Task: estimate the harmonic transition-state theory on RPBE//rev-vdW-DF2 result for the reaction Co(CH3N(CH3)CH2CHN(CH3)CH3)* → Co* + CH3N(CH3)CH2CHN(CH3)CH3* on Si-terminated CoSi2(111).
Answer: log₁₀ of the forward rate constant kf (s⁻¹) at 200 °C 5.1, log₁₀ of the forward rate constant kf (s⁻¹) at 300 °C 6.6, log₁₀ of the forward rate constant kf (s⁻¹) at 400 °C 7.7 and log10(k_rev/s⁻¹) at 300 °C, per site at unit coverages 11.9

Task: estimate the HSE06 hybrid DFT result for a C dangling bond (backed by three Si) near the interface of nitrided SiO2 on 4H-SiC(11-20) (0.8 Å into the 4H-SiC from interface 2) (remark: one site in one model; this method failed its lab check).
Answer: thermodynamic transition level ε(0/-1) relative to the 4H-SiC valence band maximum 1.73 eV, 0/-1 ionization level below the CBM of 4H-SiC 1.40 eV, E(0/-1) − EV, with EV of amorphous SiO2 4.33 eV and (0/-1) charge transition level below the CBM of amorphous SiO2 3.14 eV

Q: What does r2SCAN+rVV10 give for Ta(110) under 3% of biaxial tension?
A: The d-band center of surface-layer Ta relative to the Fermi level is 1.22 eV.

Q: What does r2SCAN-D4//ωB97X-D3(BJ) give for dissociative ionization of gaseous BCl2(NCO) by electron impact to give BCl2 + NCO⁺ + 2 e⁻ (remark: not checked against measurements)?
A: The thermodynamic energy threshold E_thr at 0 K is 17.18 eV.

Task: estimate the r2SCAN-D4//ωB97X-D3(BJ) result for gaseous MoOF (name: fluorooxomolybdenum) (remark: the doublet is spin-contaminated, so the true gap may differ much).
Answer: E_elec(S = 1/2) − E_elec(S = 3/2) 0.50 eV

Task: estimate the r2SCAN+rVV10 result for polar o-Hf0.5Zr0.5O2 with 18.8% of the cations replaced by Tm and 4.69% of the O sites left vacant as compensation (fully relaxed, single Hf13Zr13Tm6O61 SQS) (remark: the polar phase is strongly distorted).
Answer: V/N_cation 34.21 Å3 and average polar distortion amplitude per anion, measured from the fluorite positions 0.188 angstrom

Q: What does r2SCAN-D4//rev-vdW-DF2 give for solid-state Re2(CO)10 (molecular crystal, space group C2/c, Z = 2 in the primitive cell) (remark: the same calculation in rev-vdW-DF2 missed its lab check on differences between like compounds; melting and decomposition are ignored; this method overstates metal-organics' vapor pressures, on average over tenfold)?
A: The common logarithm of the equilibrium vapor pressure in Pa at -25 °C is -2.6, the common logarithm of the equilibrium vapor pressure in Pa at 25 °C is 0.7, the common logarithm of the equilibrium vapor pressure in Pa at 75 °C is 3.0 and the temperature at which the vapour pressure of the solid reaches 1 Torr is 328 K.

Q: What does r2SCAN+rVV10 give for the reaction Si-N + NH3 → Si-NH2 + H-N of one molecule with one Si-N bond in a-SiCN:H (21 at.% H, Si46N32C26H28) (for a single 1.84 Å bond selected for its low transition-state energy, attacked Si coordinated by 1 N and 3 C, leaving N by 3 Si at 84° and 132° to that bond) (remark: the glass is a bond-switching model; this glass's gap and easiest reactions may be those of defects; rough, as the saddle's unstable mode wasn't resolved)?
A: The ZPE correction to the barrier measured from the separated reactants (free gas and empty glass) is 0.14 eV.

Task: estimate the RPBE at r2SCAN's lattice result for interstitial silicon in β-trisilicon tetranitride (C1 geometry, q = +2).
Answer: average Si–N bond length over 2 bonds to the defect Si 2.166 angstrom

Q: What does HSE06 hybrid DFT give for C on O's site next to a vacancy of O in monoclinic ZrO2 (P21/c) (charge +1, spin 1/2, on the O site with 4 Zr at a mean 2.21 Å and the O site with 3 Zr at a mean 2.09 Å, about C1 symmetry, nucleus: O with 4 Zr at 2.14 to 2.34 Å, 2.67 Å from the atom with the most spin) (remark: this charge is never the stable one)?
A: The principal component of A(¹⁷O) with the smallest absolute value is -17.1 MHz, the ¹⁷O A-tensor eigenvalue of intermediate magnitude is -17.4 MHz, the principal component of A(¹⁷O) with the largest absolute value is -46.7 MHz and the core contribution to the ¹⁷O Fermi contact term is 7.88 MHz.

Task: estimate the r2SCAN+rVV10 with PBEsol's Born charges and ε∞ result for perovskite SrTiO3 with 1 Ti replaced by Hf in a supercell of 4 formula units (single-domain (110) film strained to match SrRuO3, space group P1, pseudocubic frame with a ≤ b, at 0 K and constant strain) (remark: this method missed its lab check; for one orientation of the dopants; seems to include a switch that may be irreversible; the cell is polar, so this may be a frozen ferroelectric's response; omits the quantum motion that keeps real SrTiO3 non-polar).
Answer: large-signal εr (E ⊥ film plane, ±1 MV/cm) 207, electric-field-induced polarisation at 1 MV/cm along the stiffer of the two film-normal directions 17.57 μC/cm² and stored energy density U (E = 1 MV/cm, out of plane, stiffer polarity) 3.63 J/cm³

Task: estimate the rev-vdW-DF2//r2SCAN+rVV10 result for the reaction O-H* + Mo(cht)(CO)3 → O-Mo(CO)3(cht·H)* (Mo(cht)(CO)3 = tricarbonyl(cycloheptatriene)molybdenum) at a full inhibitor layer of butylphosphonic acid (bound by BuPO3H2 + OH* → PC4H10O3* + H2O; 3.4 per nm²) on amorphous SiO2 with 4.1 OH per nm² (1.45 nm² cell) (remark: not checked against measurements; one patch of a glass that a learned potential made; the slab has a lower form).
Answer: energy of the adsorbed products relative to the separated reactants 1.45 eV